Simulation summary

harmonic transition-state theory on optB88-vdW//rev-vdW-DF2 predicts that the bond-breaking step H2O* → OH* + H* on fluorine-precovered molybdenum (110), 10.7 F nm⁻² (simulation cell of 1.12 nm² in the surface plane) (remark: the same calculation in rev-vdW-DF2 missed its lab check on clean surfaces' barriers; the layer has a lower arrangement that the search missed; the barrier may be too high, as the path starts above the reactants' lowest state; any barrier to entering the layer is left out) has a log10(reaction probability per collision from the gas) at 300 °C, site blocking by the layer ignored of -2.2.
harmonic transition-state theory on r2SCAN+rVV10//rev-vdW-DF2 predicts that the reaction AlH3(N(CH3)3)* → AlH2(N(CH3)3)* + H* on Ru(0001) precovered with 13.8 Al per nm² (simulation cell of 1.02 nm² in the surface plane) (remark: the same calculation in rev-vdW-DF2 missed its lab check on clean surfaces' barriers; the surface itself rearranges; no saddle, as the path falls straight to the products; may be too fast, as any rise to the separated fragments isn't counted; further bonds break past the saddle) has a log10 of the reactive sticking coefficient at 300 °C of 0.0.